Simulation summary

Q: What does AM05 give for a sheet of FePS3?
A: The electron affinity is 4.5 eV.

Task: estimate the AM05 result for the (11-20) face of YKS₂ (R-3m, No. 166) (t_film = 4.0 Å).
Answer: electron affinity 1.9 eV

Task: estimate the r²SCAN result for a (0001) surface slab of yttrium sesquioxide (ca. 10 Å thick, outermost yttrium exchanged for gallium).
Answer: electron affinity 2.2 eV

Task: estimate the PBE result for the (10-10) face of NbScC₂ (R-3m, No. 166) (t_film = 3.7 Å).
Answer: electron affinity 3.4 eV

Q: What does LDA give for a two-dimensional (2D) nanosheet of Sb₂SeTe₂ (R3m, No. 160) (1 ML) (remark: doubtful)?
A: The electron affinity is 4.3 eV.

Q: What does PBEsol give for the (10-11) surface of CaAl2Si2-type BaCd2As2 (P-3m1) (10.6 Å film)?
A: The electron affinity is 3.3 eV.

Q: What does PBE give for the (10-10) surface of wurtzite CuI (P63mc) (3.7 Å film)?
A: The electron affinity is 2.9 eV.
In the lab, CuI (F-43m) shows an electron affinity of 3 eV.

Task: estimate the PBE+D3(BJ) result for the (0001) face of β-trisilicon tetranitride (t_film = 7.3 Å).
Answer: electron affinity 3.9 eV
Experimentally, Si3N4 (amorphous) has an electron affinity of 2.1 eV.